Relaxed structures from a DFT study of Pb at the coincidence interface of Mo(001) with TiN(001)

They can include metastable forms and reference structures, such as a clean host or a free molecule. Learned potentials proposed many of the starting structures, and made any amorphous part.

A periodic cell (127 Mo and 1 Pb atoms), relaxed in r2SCAN:
128
Lattice="12.6031 0 0 0 12.6031 0 0 0 12.6031" pbc="T T T"
Pb 0 0 0
Mo 3.151 0 0.001
Mo 6.301 0.001 0
Mo -0.001 3.151 0
Mo 3.164 3.166 -0.001
Mo 6.3 3.151 0
Mo 9.437 3.167 0
Mo 0 6.302 0
Mo 3.151 6.302 0
Mo 6.301 6.302 0
Mo 9.452 6.302 0
Mo 3.166 9.438 -0.001
Mo 9.438 9.439 0
Mo 0 9.453 -0.001
Mo 6.302 9.453 0
Mo 1.629 1.63 1.629
Mo 4.736 1.577 1.575
Mo 7.866 1.577 1.577
Mo 10.973 1.632 1.629
Mo 1.576 4.737 1.575
Mo 4.726 4.728 1.576
Mo 7.877 4.727 1.575
Mo 11.027 4.738 1.575
Mo 1.575 7.867 1.575
Mo 4.726 7.877 1.576
Mo 7.877 7.878 1.575
Mo 11.026 7.868 1.576
Mo 1.631 10.975 1.628
Mo 4.737 11.029 1.574
Mo 7.867 11.027 1.576
Mo 10.973 10.975 1.63
Mo 6.301 0.001 3.15
Mo 0 6.303 3.15
Mo 6.301 9.453 3.15
Mo 0 0.001 3.15
Mo 3.166 0 3.166
Mo 9.437 0.001 3.165
Mo 0 3.167 3.164
Mo 3.155 3.157 3.155
Mo 6.301 3.152 3.151
Mo 9.446 3.158 3.156
Mo 3.151 6.303 3.15
Mo 6.301 6.303 3.156
Mo 9.453 6.303 3.151
Mo 0 9.439 3.164
Mo 3.156 9.448 3.155
Mo 9.447 9.449 3.156
Mo 1.576 1.577 4.736
Mo 4.726 1.577 4.726
Mo 7.877 1.577 4.726
Mo 11.027 1.577 4.736
Mo 1.576 4.727 4.726
Mo 4.728 4.73 4.729
Mo 7.873 4.73 4.728
Mo 11.027 4.727 4.725
Mo 1.577 7.878 4.726
Mo 4.729 7.875 4.729
Mo 7.874 7.875 4.728
Mo 11.028 7.877 4.725
Mo 1.576 11.027 4.736
Mo 4.726 11.027 4.726
Mo 7.877 11.029 4.726
Mo 11.027 11.027 4.737
Mo 0 0.001 6.301
Mo 3.15 0 6.302
Mo 6.301 0 6.301
Mo 9.453 0.001 6.301
Mo 0 3.151 6.301
Mo 3.15 3.151 6.301
Mo 6.301 3.158 6.301
Mo 9.452 3.151 6.301
Mo 0 6.302 6.301
Mo 3.157 6.302 6.301
Mo 6.301 6.302 6.301
Mo 9.445 6.303 6.302
Mo 6.302 9.446 6.301
Mo 0 9.453 6.301
Mo 3.15 9.453 6.301
Mo 9.452 9.453 6.301
Mo 1.575 1.577 7.866
Mo 4.726 1.575 7.876
Mo 7.877 1.577 7.877
Mo 11.027 1.577 7.866
Mo 1.575 4.727 7.877
Mo 4.728 4.729 7.874
Mo 7.874 4.729 7.873
Mo 11.026 4.726 7.877
Mo 1.576 7.877 7.877
Mo 4.729 7.874 7.874
Mo 7.874 7.874 7.874
Mo 11.027 7.877 7.877
Mo 1.576 11.027 7.866
Mo 4.726 11.027 7.877
Mo 7.877 11.027 7.877
Mo 11.027 11.027 7.867
Mo 3.165 0 9.438
Mo 9.437 0.001 9.437
Mo -0.001 3.166 9.438
Mo 3.155 3.155 9.447
Mo 9.447 3.156 9.447
Mo 6.301 6.302 9.447
Mo -0.001 9.438 9.438
Mo 3.156 9.447 9.446
Mo 9.447 9.447 9.447
Mo -0.001 0 9.452
Mo 6.301 0.001 9.453
Mo 6.301 3.151 9.453
Mo -0.001 6.302 9.452
Mo 3.149 6.301 9.452
Mo 9.452 6.301 9.452
Mo 6.302 9.453 9.452
Mo 1.629 1.63 10.972
Mo 4.736 1.577 11.026
Mo 7.866 1.576 11.028
Mo 10.972 1.629 10.974
Mo 1.576 4.737 11.026
Mo 4.725 4.726 11.027
Mo 7.877 4.727 11.026
Mo 11.027 4.737 11.027
Mo 1.575 7.866 11.027
Mo 4.726 7.877 11.027
Mo 7.877 7.877 11.026
Mo 11.026 7.867 11.027
Mo 1.629 10.973 10.973
Mo 4.737 11.027 11.026
Mo 7.867 11.027 11.027
Mo 10.974 10.974 10.973
Mo 9.452 0.001 12.602

A periodic cell (128 Mo and 1 Pb atoms), relaxed in r2SCAN:
129
Lattice="12.6031 0 0 0 12.6031 0 0 0 12.6031" pbc="T T T"
Mo 4.741 1.57 1.604
Mo 7.886 1.604 1.584
Mo 10.976 1.61 1.582
Mo 4.713 4.732 1.576
Mo 7.855 4.734 1.571
Mo 1.543 4.78 1.581
Mo 10.995 4.76 1.572
Mo 4.737 7.844 1.596
Mo 1.547 7.87 1.586
Mo 7.885 7.87 1.563
Mo 11.023 7.9 1.571
Mo 1.584 11.016 1.604
Mo 7.91 11.019 1.594
Mo 11.024 11.043 1.576
Mo 1.358 1.798 1.88
Mo 4.91 10.844 2.061
Mo 6.28 3.156 3.147
Mo 6.296 6.277 3.149
Mo 9.442 6.313 3.146
Mo 9.477 9.461 3.15
Mo 12.599 9.475 3.148
Mo 3.14 0.015 3.192
Mo 6.367 0.048 3.213
Mo 9.457 0.012 3.152
Mo 12.562 0.007 3.182
Mo 3.146 3.195 3.181
Mo 9.422 3.17 3.151
Mo 12.518 3.238 3.217
Mo 3.141 6.299 3.152
Mo 12.585 6.333 3.151
Mo 6.413 9.342 3.242
Mo 3.103 9.39 3.215
Mo 4.71 1.586 4.737
Mo 7.87 1.596 4.728
Mo 11 1.595 4.737
Mo 4.715 4.727 4.721
Mo 7.862 4.731 4.726
Mo 1.558 4.756 4.737
Mo 10.998 4.758 4.73
Mo 1.556 7.885 4.729
Mo 4.722 7.859 4.745
Mo 7.901 7.855 4.737
Mo 11.025 7.892 4.724
Mo 1.566 11.045 4.737
Mo 7.895 11.033 4.745
Mo 11.029 11.041 4.721
Mo 1.554 1.598 4.769
Mo 4.721 11.033 4.805
Mo 3.136 0.015 6.297
Mo 6.31 0.015 6.296
Mo 9.447 0.011 6.297
Mo 12.587 0.015 6.298
Mo 3.136 3.167 6.298
Mo 6.286 3.159 6.297
Mo 9.426 3.163 6.298
Mo 12.575 3.18 6.298
Mo 3.139 6.306 6.297
Mo 6.298 6.288 6.298
Mo 9.448 6.307 6.298
Mo 12.592 6.328 6.298
Mo 3.135 9.444 6.298
Mo 6.317 9.437 6.296
Mo 9.468 9.456 6.297
Mo 12.595 9.469 6.298
Mo 1.554 1.598 7.826
Mo 4.721 7.858 7.848
Mo 4.722 11.032 7.79
Mo 7.895 11.032 7.848
Mo 4.709 1.585 7.858
Mo 7.871 1.595 7.865
Mo 11 1.592 7.857
Mo 4.714 4.727 7.873
Mo 7.861 4.73 7.871
Mo 1.559 4.755 7.859
Mo 10.996 4.756 7.866
Mo 1.556 7.884 7.866
Mo 7.901 7.855 7.857
Mo 11.024 7.892 7.87
Mo 1.567 11.045 7.859
Mo 11.028 11.039 7.873
Mo 6.411 9.341 9.349
Mo 3.138 0.011 9.402
Mo 6.364 0.048 9.379
Mo 9.456 0.011 9.443
Mo 12.559 0.008 9.413
Mo 3.145 3.192 9.414
Mo 6.279 3.155 9.446
Mo 9.421 3.169 9.445
Mo 12.515 3.238 9.377
Mo 3.14 6.297 9.443
Mo 6.294 6.277 9.445
Mo 9.442 6.312 9.448
Mo 12.584 6.332 9.445
Mo 3.101 9.389 9.382
Mo 9.477 9.46 9.445
Mo 12.597 9.475 9.447
Mo 4.911 10.842 10.535
Mo 1.35 1.797 10.713
Mo 4.74 1.57 10.99
Mo 7.885 1.604 11.008
Mo 10.974 1.61 11.015
Mo 4.712 4.731 11.018
Mo 7.855 4.732 11.025
Mo 1.542 4.779 11.014
Mo 10.995 4.761 11.025
Mo 4.734 7.843 10.998
Mo 1.546 7.869 11.009
Mo 7.884 7.869 11.03
Mo 11.021 7.899 11.024
Mo 1.583 11.014 10.99
Mo 7.91 11.019 10.998
Mo 11.023 11.043 11.02
Mo 6.451 0.044 12.597
Mo 9.453 0.006 12.599
Mo 12.468 0.023 12.599
Pb 2.555 0.598 12.596
Mo 6.279 3.151 12.597
Mo 9.423 3.167 12.6
Mo 12.541 3.216 12.599
Mo 3.129 3.287 12.6
Mo 3.145 6.302 12.599
Mo 6.292 6.299 12.598
Mo 9.438 6.316 12.599
Mo 12.589 6.333 12.6
Mo 3.111 9.302 12.6
Mo 6.313 9.441 12.598
Mo 0.002 9.475 12.6
Mo 9.456 9.463 12.599
Mo 4.271 11.483 12.6

A periodic cell (73 Mo, 36 N, 1 Pb and 36 Ti atoms), relaxed in r2SCAN with the first 26 atoms held:
146
Lattice="6.3013 6.3013 0 -6.3013 6.3013 0 -0.3913 -0.3913 23.6406" pbc="T T T"
Ti 0.128 2.231 19.224
N -2.032 6.373 19.151
Ti 2.118 4.221 19.257
N -4.114 4.291 19.339
Ti 0.077 6.375 19.267
Ti -2.03 8.482 19.267
Ti 2.101 8.51 19.252
Ti 0.106 10.506 19.252
Ti -2.035 4.213 19.351
N 0.045 4.298 19.352
N 4.235 4.281 19.358
N 2.178 6.338 19.358
Ti -4.191 6.37 19.351
Ti 4.269 6.372 19.354
N 0.043 8.448 19.354
N -4.107 8.45 19.352
N 0.029 0.049 19.465
N -2.054 2.132 19.465
Mo -3.588 4.816 21.495
Mo -0.289 4.812 21.5
Mo 2.977 5.08 21.509
Mo -3.592 8.115 21.5
Mo -0.277 8.128 21.508
Mo -0.518 1.585 21.584
Mo 3.044 7.966 21.555
Mo -0.438 11.449 21.555
Mo 0.069 2.173 0.982
Mo -3.087 5.319 0.966
Mo 0.056 5.321 0.96
Mo 3.195 5.298 0.967
Mo -3.082 8.46 0.961
Mo 0.049 8.454 0.968
Mo 3.192 8.471 0.982
Mo 0.066 11.597 0.982
Mo -1.519 3.746 2.511
Mo 1.635 3.737 2.502
Mo -4.66 6.885 2.511
Mo -1.517 6.888 2.484
Mo 1.626 6.884 2.503
Mo -1.52 10.031 2.504
Mo 1.632 10.036 2.511
Mo 4.782 6.885 2.557
Mo 0.059 2.164 4.106
Mo -3.092 5.313 4.115
Mo 0.057 5.323 4.106
Mo 3.206 5.31 4.115
Mo -3.084 8.463 4.107
Mo 0.056 8.462 4.138
Mo 3.199 8.463 4.115
Mo 0.058 11.604 4.114
Mo -1.522 3.741 5.65
Mo 1.639 3.743 5.647
Mo -4.665 6.884 5.649
Mo -1.516 6.891 5.66
Mo 1.633 6.89 5.664
Mo 4.778 6.883 5.664
Mo -1.515 10.038 5.664
Mo 1.631 10.036 5.666
Mo 0.059 2.164 7.182
Mo -3.09 5.316 7.239
Mo 0.059 5.338 7.25
Mo 3.208 5.312 7.235
Mo 3.188 8.465 7.248
Mo 0.059 11.593 7.248
Mo -3.069 8.465 7.251
Mo 0.058 8.463 7.281
Mo -1.408 3.635 8.724
Mo 1.529 3.633 8.726
Mo -4.771 6.996 8.724
Mo 4.889 6.994 8.729
Mo -1.63 6.774 8.805
Mo 1.747 6.77 8.803
Mo -1.636 10.154 8.805
Mo 1.754 10.155 8.799
Pb 0.063 8.471 10.285
Mo 0.061 5.556 10.529
Mo -2.854 8.462 10.525
Mo 2.981 8.461 10.506
Mo 0.058 11.386 10.505
Mo 0.062 2.164 10.569
Mo -2.179 4.392 11.014
Mo 2.288 4.392 11.017
Mo -4.014 6.227 11.015
Mo 4.126 6.226 11.021
N 0.057 6.347 12.825
N -2.057 8.461 12.825
N 0.053 2.156 12.896
N 2.169 8.459 12.85
N 0.055 10.573 12.853
Ti 0.055 0.1 12.969
Ti -2.002 2.159 12.969
Ti 2.111 2.162 12.976
Ti -4.209 4.194 13.006
Ti 0.058 4.214 12.974
N -2.045 4.26 13.029
N 2.158 4.261 13.038
N -4.145 6.359 13.03
Ti -1.982 6.423 12.995
Ti 2.097 6.423 13.004
N 4.257 6.36 13.042
Ti -1.982 10.5 13.004
Ti 0.055 8.458 13.058
Ti -2.045 4.256 15.049
Ti -4.148 6.359 15.05
N -2.047 6.358 15.049
N 0.056 0.057 15.089
N -2.046 2.159 15.088
Ti 0.055 2.159 15.13
N 2.159 2.158 15.076
N -4.142 4.262 15.078
N 0.055 4.262 15.076
Ti 2.157 4.26 15.07
N 4.258 4.264 15.079
Ti 0.061 6.354 15.061
N 2.161 6.361 15.079
Ti 4.259 6.361 15.069
Ti -2.048 8.465 15.061
N 0.058 8.463 15.079
Ti 2.163 8.461 15.087
Ti 0.056 10.568 15.089
Ti 0.044 8.448 17.146
N 0.057 2.161 17.191
N -2.043 4.248 17.21
Ti -4.121 4.283 17.196
Ti 0.038 4.278 17.203
N 2.158 4.261 17.188
Ti 4.255 4.293 17.215
N -4.157 6.361 17.211
Ti -2.054 6.35 17.194
N 0.065 6.36 17.19
Ti 2.189 6.359 17.214
N 4.263 6.367 17.23
Ti -4.127 8.443 17.203
N -2.045 8.47 17.19
N 2.163 8.463 17.194
N 0.058 10.567 17.194
Ti 0.039 0.063 17.255
Ti -2.041 2.142 17.256
Mo -1.912 6.494 22.933
Mo 1.241 3.345 22.982
Mo -1.908 3.368 23.019
Mo -5.038 6.496 23.018
Mo 1.221 6.499 22.977
Mo -1.906 9.627 22.978
Mo 1.232 9.635 22.988
Mo 4.383 6.488 23.168

A periodic cell (73 Mo, 36 N, 1 Pb and 36 Ti atoms), relaxed in r2SCAN with the first 26 atoms held:
146
Lattice="6.3013 6.3013 0 -6.3013 6.3013 0 -0.3913 -0.3913 23.6406" pbc="T T T"
Ti 0.128 2.231 19.224
N -2.032 6.373 19.151
Ti 2.118 4.221 19.257
N -4.114 4.291 19.339
Ti 0.077 6.375 19.267
Ti -2.03 8.482 19.267
Ti 2.101 8.51 19.252
Ti 0.106 10.506 19.252
Ti -2.035 4.213 19.351
N 0.045 4.298 19.352
N 4.235 4.281 19.358
N 2.178 6.338 19.358
Ti -4.191 6.37 19.351
Ti 4.269 6.372 19.354
N 0.043 8.448 19.354
N -4.107 8.45 19.352
N 0.029 0.049 19.465
N -2.054 2.132 19.465
Mo -3.588 4.816 21.495
Mo -0.289 4.812 21.5
Mo 2.977 5.08 21.509
Mo -3.592 8.115 21.5
Mo -0.277 8.128 21.508
Mo -0.518 1.585 21.584
Mo 3.044 7.966 21.555
Mo -0.438 11.449 21.555
Mo 0.068 2.155 0.973
Mo -3.089 5.302 0.957
Mo 0.054 5.307 0.956
Mo 3.195 5.28 0.959
Mo -3.082 8.443 0.955
Mo 0.047 8.437 0.955
Mo 3.189 8.454 0.977
Mo 0.065 11.579 0.976
Mo -1.522 3.721 2.498
Mo 1.633 3.713 2.49
Mo -4.664 6.861 2.502
Mo -1.519 6.865 2.478
Mo 1.624 6.862 2.494
Mo 4.781 6.861 2.55
Mo -1.521 10.007 2.499
Mo 1.628 10.013 2.508
Mo 0.056 2.134 4.082
Mo -3.096 5.283 4.094
Mo 0.055 5.288 4.104
Mo 3.205 5.28 4.095
Mo -3.09 8.433 4.098
Mo 0.054 8.432 4.102
Mo 3.199 8.433 4.107
Mo 0.055 11.575 4.107
Mo -1.529 3.705 5.62
Mo 1.64 3.707 5.618
Mo -4.671 6.843 5.631
Mo -1.521 6.847 5.638
Mo 1.631 6.846 5.639
Mo 4.777 6.842 5.647
Mo -1.519 10.007 5.66
Mo 1.629 10.003 5.662
Mo 0.055 2.109 7.151
Mo -3.106 5.277 7.231
Mo 0.056 5.279 7.223
Mo 3.219 5.274 7.229
Mo -3.064 8.427 7.232
Mo 0.053 8.416 7.206
Mo 3.174 8.427 7.231
Mo 0.056 11.529 7.249
Mo -1.464 3.536 8.681
Mo 1.576 3.535 8.682
Mo -1.681 6.77 8.742
Mo 1.793 6.767 8.737
Mo -4.797 6.955 8.726
Mo 4.909 6.956 8.731
Mo -1.577 10.069 8.839
Mo 1.688 10.069 8.838
Mo 0.058 8.404 9.989
Pb 0.057 5.414 10.392
Mo 0.052 2.051 10.504
Mo 0.058 11.132 10.672
Mo -2.598 8.444 10.75
Mo 2.703 8.438 10.759
Mo -2.36 4.3 10.987
Mo 2.478 4.307 10.988
Mo -4.036 6.234 11.006
Mo 4.151 6.241 11.014
Ti 0.061 8.496 12.675
N 0.056 2.174 12.882
N -2.052 8.459 12.872
N 2.17 8.458 12.888
N 0.057 10.587 12.871
Ti 0.058 0.126 12.991
Ti -1.975 2.171 12.996
Ti 2.089 2.174 12.999
Ti -4.197 4.219 13.035
N -2.046 4.273 13.019
Ti 0.062 4.26 12.991
N 2.164 4.274 13.027
N -4.149 6.367 13.033
Ti -1.962 6.399 13.022
N 0.06 6.41 13.045
Ti 2.084 6.398 13.033
N 4.266 6.367 13.047
Ti -1.99 10.523 13.031
Ti -2.018 8.469 15.049
N 0.058 0.061 15.1
N -2.051 2.168 15.096
Ti 0.058 2.169 15.126
N -4.135 4.27 15.088
Ti -2.033 4.262 15.053
N 0.057 4.273 15.084
Ti 2.15 4.265 15.072
N 4.255 4.27 15.088
Ti -4.154 6.37 15.059
N -2.047 6.367 15.058
Ti 0.063 6.4 15.114
N 2.165 6.369 15.088
Ti 4.268 6.374 15.078
N -4.132 8.468 15.082
N 0.06 8.48 15.052
Ti 2.135 8.468 15.073
Ti 0.058 10.553 15.095
N 0.056 2.163 17.194
Ti -4.124 4.283 17.192
N -2.044 4.253 17.211
Ti 0.038 4.279 17.213
N 2.159 4.266 17.188
Ti 4.259 4.293 17.207
N -4.155 6.365 17.214
Ti -2.052 6.358 17.198
N 0.065 6.37 17.213
Ti 2.189 6.367 17.217
N 4.264 6.371 17.234
Ti -4.125 8.448 17.201
N -2.041 8.475 17.188
Ti 0.046 8.458 17.212
N 2.161 8.468 17.19
N 0.059 10.57 17.193
Ti 0.041 0.062 17.253
Ti -2.045 2.147 17.251
Mo -1.913 6.484 22.93
Mo 1.24 3.338 22.975
Mo -1.909 3.362 23.014
Mo -5.037 6.489 23.014
Mo 1.221 6.49 22.972
Mo -1.907 9.619 22.975
Mo 1.232 9.628 22.985
Mo 4.383 6.479 23.164

A periodic cell (73 Mo, 36 N, 1 Pb and 36 Ti atoms), relaxed in r2SCAN with the first 26 atoms held:
146
Lattice="6.3013 6.3013 0 -6.3013 6.3013 0 -0.3913 -0.3913 23.6406" pbc="T T T"
Ti 0.128 2.231 19.224
N -2.032 6.373 19.151
Ti 2.118 4.221 19.257
N -4.114 4.291 19.339
Ti 0.077 6.375 19.267
Ti -2.03 8.482 19.267
Ti 2.101 8.51 19.252
Ti 0.106 10.506 19.252
Ti -2.035 4.213 19.351
N 0.045 4.298 19.352
N 4.235 4.281 19.358
N 2.178 6.338 19.358
Ti -4.191 6.37 19.351
Ti 4.269 6.372 19.354
N 0.043 8.448 19.354
N -4.107 8.45 19.352
N 0.029 0.049 19.465
N -2.054 2.132 19.465
Mo -3.588 4.816 21.495
Mo -0.289 4.812 21.5
Mo 2.977 5.08 21.509
Mo -3.592 8.115 21.5
Mo -0.277 8.128 21.508
Mo -0.518 1.585 21.584
Mo 3.044 7.966 21.555
Mo -0.438 11.449 21.555
Mo 0.082 2.171 0.972
Mo -3.074 5.319 0.957
Mo 0.066 5.322 0.955
Mo 3.206 5.295 0.96
Mo -3.069 8.458 0.956
Mo 0.06 8.452 0.956
Mo 3.202 8.469 0.978
Mo 0.076 11.595 0.977
Mo -1.502 3.744 2.499
Mo 1.651 3.735 2.494
Mo -4.645 6.885 2.502
Mo -1.501 6.887 2.484
Mo 1.642 6.884 2.495
Mo 4.8 6.883 2.546
Mo -1.503 10.029 2.502
Mo 1.648 10.036 2.504
Mo 0.079 2.161 4.081
Mo -3.072 5.311 4.094
Mo 0.078 5.317 4.099
Mo 3.227 5.307 4.094
Mo -3.066 8.46 4.1
Mo 0.076 8.459 4.103
Mo 3.222 8.462 4.112
Mo 0.079 11.604 4.107
Mo -1.496 3.744 5.62
Mo 1.667 3.737 5.63
Mo -4.635 6.883 5.631
Mo 1.665 6.885 5.641
Mo 4.803 6.875 5.636
Mo 1.662 10.034 5.644
Mo -1.494 6.886 5.658
Mo -1.495 10.037 5.66
Mo 0.101 2.161 7.151
Mo -3.064 5.325 7.229
Mo 0.084 5.342 7.233
Mo 3.234 5.296 7.226
Mo -3.018 8.462 7.25
Mo 0.09 8.459 7.208
Mo 3.23 8.46 7.221
Mo 0.085 11.58 7.232
Mo 1.556 3.61 8.727
Mo -1.325 3.677 8.682
Mo 1.745 6.722 8.738
Mo 4.981 6.942 8.687
Mo -4.745 7.013 8.726
Mo 1.75 10.206 8.741
Mo -1.555 6.83 8.844
Mo -1.56 10.095 8.842
Mo 0.112 8.466 9.983
Pb 3.096 8.459 10.395
Mo 0.155 2.16 10.507
Mo -2.632 8.466 10.662
Mo 0.086 5.815 10.761
Mo 0.079 11.106 10.766
Mo 2.281 4.374 11.007
Mo -2.085 4.571 10.988
Mo 4.219 6.049 10.997
Mo -4.023 6.246 11.006
Ti 0.03 8.465 12.681
N 0.039 2.159 12.885
N 0.063 6.352 12.874
N -2.067 8.463 12.852
N 0.061 10.574 12.89
Ti 0.046 0.13 12.998
Ti -2.044 2.161 12.985
Ti 2.094 2.163 12.994
Ti -4.178 4.183 13.033
Ti 0.05 4.192 12.999
N -2.053 4.265 13.02
N 2.154 4.257 13.043
N -4.148 6.368 13.034
Ti -2.001 6.417 13.021
Ti 2.126 6.44 13.033
N 4.25 6.36 13.034
Ti -2.003 10.511 13.033
N 2.117 8.46 13.061
Ti 0.057 6.385 15.049
N 0.051 0.053 15.097
N -2.054 2.161 15.098
Ti 0.052 2.162 15.126
N 2.159 2.16 15.086
Ti -2.047 4.25 15.053
N -4.147 4.267 15.088
N 0.049 4.272 15.084
Ti 2.146 4.254 15.077
N 4.254 4.271 15.089
Ti -4.156 6.368 15.059
N -2.05 6.355 15.059
N 2.155 6.36 15.088
Ti 4.257 6.372 15.073
Ti -2.032 8.467 15.07
N 0.042 8.464 15.051
Ti 2.12 8.464 15.135
Ti 0.055 10.542 15.072
N 0.053 2.161 17.195
N -2.047 4.25 17.211
Ti -4.129 4.283 17.2
Ti 0.033 4.28 17.201
N 2.155 4.262 17.192
Ti 4.257 4.288 17.209
N -4.159 6.362 17.215
Ti -2.053 6.356 17.191
N 0.062 6.364 17.188
Ti 2.183 6.362 17.217
N 4.26 6.368 17.23
Ti -4.128 8.442 17.204
N -2.046 8.471 17.19
Ti 0.037 8.451 17.211
N 2.155 8.463 17.216
N 0.055 10.565 17.19
Ti 0.035 0.059 17.251
Ti -2.044 2.144 17.264
Mo -1.907 6.493 22.934
Mo 1.249 3.345 22.978
Mo -1.903 3.369 23.013
Mo -5.032 6.497 23.015
Mo 1.225 6.498 22.974
Mo -1.9 9.628 22.977
Mo 1.238 9.637 22.985
Mo 4.387 6.487 23.162

A periodic cell (73 Mo, 36 N, 1 Pb and 36 Ti atoms), relaxed in r2SCAN with the first 26 atoms held:
146
Lattice="6.3013 6.3013 0 -6.3013 6.3013 0 -0.3913 -0.3913 23.6406" pbc="T T T"
Ti 0.128 2.231 19.224
N -2.032 6.373 19.151
Ti 2.118 4.221 19.257
N -4.114 4.291 19.339
Ti 0.077 6.375 19.267
Ti -2.03 8.482 19.267
Ti 2.101 8.51 19.252
Ti 0.106 10.506 19.252
Ti -2.035 4.213 19.351
N 0.045 4.298 19.352
N 4.235 4.281 19.358
N 2.178 6.338 19.358
Ti -4.191 6.37 19.351
Ti 4.269 6.372 19.354
N 0.043 8.448 19.354
N -4.107 8.45 19.352
N 0.029 0.049 19.465
N -2.054 2.132 19.465
Mo -3.588 4.816 21.495
Mo -0.289 4.812 21.5
Mo 2.977 5.08 21.509
Mo -3.592 8.115 21.5
Mo -0.277 8.128 21.508
Mo -0.518 1.585 21.584
Mo 3.044 7.966 21.555
Mo -0.438 11.449 21.555
Mo 0.066 2.17 0.979
Mo -3.089 5.317 0.963
Mo 0.053 5.323 0.958
Mo 3.192 5.296 0.966
Mo -3.081 8.458 0.959
Mo 0.047 8.452 0.957
Mo 3.188 8.469 0.98
Mo 0.063 11.594 0.98
Mo -1.522 3.742 2.499
Mo 1.631 3.736 2.49
Mo -4.665 6.883 2.499
Mo -1.52 6.886 2.486
Mo 1.622 6.884 2.504
Mo 4.778 6.883 2.546
Mo -1.522 10.027 2.503
Mo 1.628 10.033 2.513
Mo 0.054 2.16 4.099
Mo -3.096 5.31 4.109
Mo 0.053 5.317 4.1
Mo 3.203 5.307 4.11
Mo -3.09 8.46 4.101
Mo 0.052 8.459 4.106
Mo 3.196 8.461 4.109
Mo 0.054 11.603 4.109
Mo -1.527 3.738 5.621
Mo 1.634 3.74 5.616
Mo -4.67 6.88 5.62
Mo 4.772 6.878 5.637
Mo -1.521 6.886 5.667
Mo 1.629 6.886 5.669
Mo -1.52 10.035 5.669
Mo 1.626 10.033 5.673
Mo 0.055 2.16 7.177
Mo -3.094 5.311 7.238
Mo 3.205 5.308 7.237
Mo 0.054 5.355 7.245
Mo -3.051 8.46 7.245
Mo 0.052 8.458 7.227
Mo 3.159 8.46 7.245
Mo 0.054 11.567 7.246
Mo -1.488 3.704 8.621
Mo 1.603 3.706 8.616
Mo -4.702 6.916 8.62
Mo 4.811 6.916 8.627
Mo 1.697 6.816 8.847
Mo -1.591 10.103 8.849
Mo 1.701 10.105 8.849
Mo -1.588 6.819 8.856
Mo 0.058 8.465 10.039
Pb 0.06 2.164 10.504
Mo 0.06 5.707 10.624
Mo -2.713 8.464 10.614
Mo 2.803 8.457 10.628
Mo 0.053 11.207 10.63
Mo -2.194 4.399 10.982
Mo 2.299 4.407 10.986
Mo -4.01 6.209 10.983
Mo 4.115 6.216 10.991
Ti 0.058 8.462 12.601
N 0.057 6.345 12.836
N -2.062 8.461 12.833
N 2.173 8.458 12.854
N 0.054 10.577 12.855
Ti 0.055 0.117 13.019
Ti -1.987 2.159 13.019
Ti 2.096 2.161 13.021
Ti -4.204 4.2 13.013
Ti 0.057 4.2 13.021
N -2.051 4.266 13.017
N 2.163 4.267 13.026
N -4.141 6.355 13.017
Ti -1.986 6.421 12.996
Ti 2.1 6.418 13.013
N 4.251 6.355 13.03
Ti -1.988 10.503 13.011
N 0.05 2.155 13.09
Ti -2.041 4.255 15.048
Ti -4.151 6.363 15.049
N -2.047 6.359 15.043
Ti 0.058 6.389 15.05
N 0.058 8.463 15.034
N -2.06 2.16 15.111
N -4.141 4.264 15.075
N 0.054 4.277 15.097
Ti 2.152 4.255 15.067
N 4.257 4.265 15.075
N -6.245 6.346 15.111
N 2.161 6.361 15.076
Ti 4.263 6.365 15.067
N -4.128 8.459 15.097
Ti -2.015 8.464 15.05
Ti 2.128 8.463 15.076
Ti 0.056 10.533 15.076
Ti 0.056 2.161 15.181
N 0.055 2.16 17.223
Ti -4.127 4.278 17.186
N -2.046 4.25 17.214
Ti 0.037 4.288 17.204
N 2.159 4.263 17.191
Ti 4.26 4.287 17.205
N -4.155 6.359 17.214
Ti -2.051 6.355 17.189
N 0.064 6.366 17.183
Ti 2.182 6.364 17.204
N 4.261 6.365 17.233
Ti -4.118 8.442 17.204
Ti 0.045 8.449 17.206
N -2.039 8.47 17.183
N 2.156 8.463 17.187
N 0.058 10.561 17.186
Ti 0.041 0.052 17.254
Ti -2.053 2.144 17.254
Mo -1.913 6.493 22.934
Mo 1.241 3.344 22.975
Mo -1.909 3.368 23.014
Mo -5.038 6.497 23.014
Mo 1.221 6.498 22.977
Mo -1.907 9.628 22.977
Mo 1.232 9.637 22.988
Mo 4.383 6.487 23.161
